Calculated properties

Compound & Space group & System & Theory & Remark & Result \\
\hline
amorphous In-Ga-Zn oxide (In:Ga:Zn = 1:4:1) & - & O atom (neighbours Ga at 1.86 Å (which has 4 O), Ga at 2.02 Å (6 O), Ga at 2.13 Å (5 O), Ga at 2.20 Å (4 O); 2.82 Å from the defect) at an O vacancy holding two H (charge 0; as two H on metals; the missing O was bonded to 1 In and 2 Ga; nearest metals Ga at 2.1 Å, Ga at 2.4 Å, In at 2.5 Å, Ga at 2.9 Å and Ga at 3.3 Å) & LAK on r2SCAN geometries & such values missed their lab check; a learned potential made the glass; the sign means little, as η is near 1 & ¹⁷O QCC (C_Q) -3.26 MHz; asymmetry parameter of the nuclear quadrupole interaction 0.99 \\
Fe (single atom) / free-standing pristine hexagonal SiO$_{2}$ bilayer & - & - & RPBE on r2SCAN+rVV10 geometries & the same calculation in r2SCAN+rVV10 missed its lab check & E$_{ads}$ at the most favorable site, referenced to the isolated atom, positive for binding -0.20 eV; transition-state energy for penetration relative to the free atom 1.07 eV \\
hafnium oxide (HfO$_{2}$) & #137 & Si dopant on a Hf site ($\mathrm{Si_{Hf}}$), with the pure elements as reservoirs & rev-vdW-DF2 with HSE06 band edges & not checked against measurements & defect formation energy E^f for a mid-gap Fermi level 3.18 eV; preferred defect charge q with the electron chemical potential at mid-gap 0.00 e \\
adsorbed Cu cluster of size n = 6 on Ir(111) & - & lowest form found, unreacted with the surface & r2SCAN+rVV10 & this method missed its lab check & energy per atom to break the cluster up completely into isolated adatoms on the surface 0.31 eV; energy to remove one atom from the cluster as an isolated adatom 0.45 eV; energy per metal atom referenced to the bulk phase of the metal 0.17 eV; mean adsorption energy per atom relative to free atoms (positive = exothermic) 3.96 eV; energy to split into supported clusters of 4 and 2 atoms 0.74 eV; energy to split into supported clusters of 3 and 3 atoms 0.63 eV \\
A-La$_{2}$O$_{3}$ & - & B dopant on an O site ($\mathrm{B_{O}}$), on the 1a site with 6 La + 6 O neighbours at a mean 2.94 Å, in the growth that favours it most, with chemical potentials relative to the elements of -0.77 eV for B and -6.12 eV for O & r2SCAN with HSE06 band edges & not checked against measurements & formation energy E$_{f}$ of the defect with charge -2 for a Fermi level at the top of the valence band 11.07 eV; formation energy E$_{f}$ of the defect with charge -3 for a Fermi level at the top of the valence band 15.80 eV \\
α-cristobalite SiO$_{2}$(101) surface with 4.9 single silanol groups per nm² & - & O atom (in Cl3GaHHfO2; bonded to Ga and Hf) of the adsorbed product of the step Ga-O-H* + HfCl4 → Ga-O-HfCl3* + HCl (earlier: GaMe3 binds at O-H and loses Me as CH4, then H2O replaces the grafted group's Me with OH, releasing CH4 (twice)), coverage 0.61 per nm² & r2SCAN ΔSCF on r2SCAN+rVV10 geometries & its lab check passed, but had no case like this; the product may have lower forms & binding energy E$_{b}$ of the oxygen 1s level with respect to the vacuum level of the surface without adsorbates (calibrated to one measured line) 536.52 eV; oxygen 1s core-electron binding energy shift (ΔCEBE) from the same level in the substrate -1.45 eV; initial-state O 1s chemical shift referenced to the substrate signal -0.45 eV; final-state component of the O 1s CLS (referenced to the substrate line) -1.00 eV \\
MoO(C$_{2}$H$_{4}$)Cl$_{2}$ adsorbed on the Mo (110) facet & - & - & optB88-vdW//rev-vdW-DF2 & the same calculation in rev-vdW-DF2 missed its lab check & formation energy referenced to solid Mo and gas-phase CH$_{4}$, HCl, H$_{2}$O and H$_{2}$ -3.45 eV \\
substitutional N at a site 4.2 Å below the Ru(0001) surface & - & N relaxes off the site & r2SCAN+rVV10 on rescaled rev-vdW-DF2 geometries & the same calculation in rev-vdW-DF2 missed its lab check on pure metals & N-on-Ru defect formation energy E$_{f}$ (chemical potentials: gas-phase NH$_{3}$ − 3/2 H$_{2}$ for N, elemental solid for Ru) 4.31 eV \\
one Fe atom on free-standing monolayer 1T-PtS2 with one S vacancy in the upper face & - & where it lands from above & r2SCAN+rVV10 & - & Bader charge on the Fe atom 0.74 e; Hirshfeld magnetic moment of Fe 2.79 Bohr magnetons; spin moment of the whole cell (N↑ − N↓) 2 Bohr magnetons; r$_{min}$(Fe–Pt) 2.41 Å \\
Si & #227 & antimony on a silicon site at a coherent twin boundary (CTB) on (111), charge +1 & r2SCAN (VASP) & - & Bader charge of Sb at the site nearest the fault plane -0.4 e; closest antimony–silicon contact at the position nearest the plane of the fault 2.562 Å; off-site shift Δr(Sb) at the site closest to the fault 0.01 Å; QTAIM charge of Sb at a site remote from the fault -0.4 e; d$_{min}$(Sb–Si) far from the fault 2.559 Å; off-center displacement of Sb far from the fault 0.00 Å \\
a free-standing (101) film of 8 cation layers cut from polar orthorhombic (Pca21) ZrO2 & - & polar axis c, at +3% biaxial strain, bare & r2SCAN+rVV10 & not checked against measurements; it may have no barrier to the lower form; only metastable & average bond length of 2-fold coordinated O at the positive polar surface 2.02 Å; ⟨q$_{Bader}$⟩ of O_2c at the positive polar surface -1.28 e; average bond length of 3-fold coordinated O at the positive polar surface 2.14 Å; ⟨q$_{Bader}$⟩ of O_3c at the positive polar surface -1.33 e \\
C1 N1 Ti2 & #141 & neutral C vacancy defect ($\mathrm{v_{C}}$), reconstructed, with one N atom moved from its own site to a site of C, removed C referred to the pure element & PBEsol on rescaled r2SCAN geometries & not checked against measurements & E$_{f}$ 0.86 eV \\
Si$_{0.5}$Ge$_{0.5}$(001) 2×1, Cl-covered, strained to Si, −2.0% & - & reaction SiH4(g) + Cl* → H* + SiH3Cl(g) (exchange with a surface group; the two bonds swap partners) at a surface Si atom, 2.36 nm² cell & transition-state theory on RPBE//r2SCAN+rVV10 & not checked against measurements; one random arrangement of the alloy & log10 of the reaction rate per free site in s⁻¹ from the gas at 1 Torr and 400 °C -13.0; log10 of the reaction rate per free site in s⁻¹ from the gas at 1 Torr and 600 °C -9.3; log10 of the reaction rate per free site in s⁻¹ from the gas at 1 Torr and 800 °C -6.9; log10 of the reaction rate per free site in s⁻¹ from the gas at 1 Torr and 1000 °C -5.2 \\
splitting of surface-bound SiHOC(CH$_{3}$)(CHC(CH$_{3}$)(O)) into surface-bound acac and SiH fragments on the NiSi$_{2}$(111) slab terminated by silicon & - & acac: acetylacetonate & harmonic transition-state theory on optB88-vdW//rev-vdW-DF2 & the same calculation in rev-vdW-DF2 missed its lab check on barriers & log10(k$_{1}$/s⁻¹), forward step, T = 200 °C 0.2; log10(k$_{1}$/s⁻¹), forward step, T = 300 °C 2.6; log10(k$_{1}$/s⁻¹), forward step, T = 400 °C 4.3; lg(k$_{rev}$/s⁻¹) at 300 °C, site-normalised, unit coverages 6.4 \\
2H-WSe$_{2}$ & - & Ti interstitial ($\mathrm{Ti_{i}}$) & r2SCAN+rVV10 with HSE06 band edges & a lower state may be missing; a further charge may be stable & highest stable defect charge state 2 e; minimum stable charge state 0.00 e \\
gaseous GaCl2(SMe) & - & name: dichloro(methanethiolato)gallium & ωB97M-V//ωB97X-D3(BJ) & not checked against measurements & vertical IE 9.81 eV; adiabatic ionization energy 9.39 eV; vertical electron affinity EA_v 0.03 eV; adiabatic electron affinity E$_{ea}$ 1.49 eV; vertical detachment energy of the anion 2.70 eV \\
second transition state in the aqueous cleavage of the Si-N bond of Si(NH2)2-NH in the ring Si(NH2)2NH(SiH2NH)2 (a cluster model of silicon nitride) by HF2⁻ & - & 3 further explicit waters, etchant at 1 mol/L, associative path; at this point: H transfer & B3LYP-D4/C-PCM & - & length of the Si–N bond to the leaving group 1.923 Å; magnitude of the imaginary frequency ν‡ 809 cm-1 \\
reaction WCl$_{5}$(OH)⁺(g) → WCl$_{5}$⁺(g) + OH(g) & - & - & ωB97M-V//ωB97X-D3(BJ) & not checked against measurements & energy change on dissociation at 0 K 1.61 eV \\
AlHF* → AlH* + F* on W(110) & - & - & harmonic transition-state theory on rev-vdW-DF2 & this method missed its lab check on barriers & log10(k$_{1}$/s⁻¹), forward step, T = 200 °C 0.0; log10(k$_{1}$/s⁻¹), forward step, T = 300 °C 2.2; log10(k$_{1}$/s⁻¹), forward step, T = 400 °C 3.6; lg(k$_{rev}$/s⁻¹) at 300 °C, site-normalised, unit coverages 10.6 \\
the gas-phase dissociative electron attachment e⁻ + WO2I → WOI⁻ + O & - & - & r2SCAN-D4//ωB97X-D3(BJ) & not checked against measurements; a ground state's spin is unsure & thermochemical onset at 0 K 5.76 eV \\
the reaction TaH* → Ta* + H* on Si-terminated TaSi2(10-12) & - & - & harmonic transition-state theory on rev-vdW-DF2 & this method missed its lab check on barriers; the surface itself rearranges & log10(k$_{1}$/s⁻¹), forward step, T = 200 °C 7.7; log10(k$_{1}$/s⁻¹), forward step, T = 300 °C 8.7; log10(k$_{1}$/s⁻¹), forward step, T = 400 °C 9.3 \\
the reaction HI* + O* → OH* + I* on Co(0001) & - & - & harmonic transition-state theory on optB88-vdW//rev-vdW-DF2 & the same calculation in rev-vdW-DF2 missed its lab check on barriers; no saddle, as the path falls straight to the products & log10 of the forward reaction rate per site in s⁻¹ at unit coverages and 200 °C 12.6; log10 of the forward reaction rate per site in s⁻¹ at unit coverages and 300 °C 12.6; log10 of the forward reaction rate per site in s⁻¹ at unit coverages and 400 °C 12.6; lg(k$_{rev}$/s⁻¹) at 300 °C, site-normalised, unit coverages -1.5 \\
bixbyite Sc$_{2}$O$_{3}$ & - & Sc vacancy defect adjacent to an O vacancy defect ($\mathrm{v_{Sc}}$–$\mathrm{v_{O}}$), in its lowest form at each charge & DD-r2SCAN & not checked against measurements & lowest principal value of the elastic dipole tensor for q = -1, E$_{F}$ = E$_{VBM}$ (positive = expansive) -0.6 eV; median eigenvalue of P$_{ij}$ for q = -1 and E$_{F}$ = E$_{v}$ (positive = lattice expansion) 9.1 eV; largest principal value of the elastic dipole tensor in charge state -1 with the Fermi level at the VBM (positive for lattice expansion) 10.3 eV \\
an O vacancy in amorphous In2O3 & - & 180-atom sample no. 6 & DD-PBE0 & a learned potential made the glass; not checked against measurements; the highest saddle's energy is only estimated; corrected for the glass's own relaxation & percolation threshold energy for long-range hopping above the most stable site, charge state +2 1.13 eV \\
180° domain wall on the (31$\bar{4}$0) plane in wurtzite CuI & - & an IDB* with a kink every 3½ cells, whose step moves those kinks, at -3% biaxial strain across the polar axis & DFT-PBEsol & not checked against measurements; a lower form on the path isn't counted & domain-wall energy -21.5 mJ/m²; ΔE‡ for a one-step displacement of the whole domain wall, per wall area 51.9 mJ/m² \\
amorphous Al2O3 with 7.2 OH per nm² & - & reaction OH* + EtSH → SEt* + H2O (EtSH = ethanethiol), 1.11 nm² cell & r2SCAN+rVV10 & this method missed its lab check on barriers; an unconfirmed saddle; one patch of a glass that a learned potential made; other bonds change too; the slab has a lower form & activation barrier from the adsorbed state 0.67 eV; saddle-point energy relative to the isolated reactants -0.18 eV \\
ZnInGaO4 & R3m & Nb on Ga's site, ordered model, charge +2, no free-carrier scattering, 1e20 defects/cm³ & HSE06 (partly with r2SCAN force constants) + T-matrix and Boltzmann transport & the same calculation in r2SCAN missed its lab check on dopants that give free carriers; the defect's scattering is probably a little low; the real, disordered material conducts heat much less well & average rate of phonon scattering by defects at 0.5 THz from bond-stiffness changes alone 0.010 ns⁻¹; average rate of phonon scattering by defects at 1 THz from bond-stiffness changes alone 0.15 ns⁻¹; average rate of phonon scattering by defects at 1.5 THz from bond-stiffness changes alone 0.73 ns⁻¹; average rate of phonon scattering by defects at 2 THz from bond-stiffness changes alone 2.5 ns⁻¹; average rate of phonon scattering by defects at 3 THz from bond-stiffness changes alone 40 ns⁻¹; average rate of phonon scattering by defects at 4 THz from bond-stiffness changes alone 53 ns⁻¹ \\
aqueous conversion of [TeO(C6H4O2)(OH)3]⁻ (octahedral, singlet, ligand bound by 2 phenolic O) to [TeO(C6H5O2)(OH)4]⁻ (octahedral, singlet, ligand bound by 1 phenolic O, protonated at phenolic O) & - & balanced by liquid water; ligand, in any protonation state: catecholate & r2SCAN-D4/SMD//B3LYP-D4 with no outer waters & not checked against measurements & standard Gibbs free energy change at 25 °C 23.9 kJ/mol \\
the aqueous cleavage of the Si-Si bond of Si(SiH3)F2-SiH3 (a cluster model of silicon) by water (helped by F⁻) & - & 3 further explicit waters, etchant at 1 mol/L, associative path & LC-ωPBE-D3(BJ)/SMD//B3LYP-D4 & this method missed its lab check; in ωB97M-V/SMD it lies below a neighboring minimum, so is no barrier from that side & Gibbs energy ΔG of transition state 3 (hydrogen transfer step) with respect to infinitely separated reactants at 25 °C 53.0 kJ/mol \\
Ta(CH$_{3}$OH)(CH$_{3}$O)(NH)* decomposition to Ta(CH$_{3}$O)(NH)* and CH$_{3}$OH* over the N-terminated (10$\bar{1}$1) facet of epsilon-TaN & - & - & rev-vdW-DF2 & this method puts whole depositions too far uphill & reaction energy relative to isolated adsorbed species, without coadsorbate interactions -0.35 eV \\
one Pt adatom on free-standing graphene with a V2(H)4 divacancy, i.e. one H bonded to each of the 4 rim atoms & - & at the transition state for passing through & r2SCAN+rVV10 & the highest hop lies on one face, not in the crossing & atom–sheet distance, measured from the sheet's mid-plane 1.71 Å; Bader charge on the Pt atom 0.01 e; Hirshfeld magnetic moment of Pt 0.00 Bohr magnetons; spin moment of the whole cell (N↑ − N↓) 0 Bohr magnetons; r$_{min}$(Pt–C) 1.97 Å; deformation energy of the sheet 1.30 eV \\
amorphous Si3N4 with 4.3 NH2 and 4.3 NH per nm² & - & full inhibitor layer of CF3C2H4SH (bound by CF3C2H4SH + NH2* → C3H4SF3* + NH3), 1.16 nm² cell, 3.4 molecules per nm² & optB88-vdW//r2SCAN+rVV10 & r2SCAN+rVV10 missed its lab check on layers' densities and losses; one patch of a glass that a learned potential made; the slab has a lower form; this layer may not form & mean ΔE$_{r}$ per molecule -0.40 eV; reaction energy of putting back the most weakly held molecule -0.30 eV \\